{"compound": "H3PO4", "space_group": "P21/c", "method": "DFT-r2SCAN", "formation energy [eV per atom]": -1.61, "experimental value": "formation enthalpy -1279 kJ/mol (298.15 K)"}
{"compound": "AlNa3F6", "space_group": "P21/c", "method": "PBE+D3", "electronic permittivity": 1.89}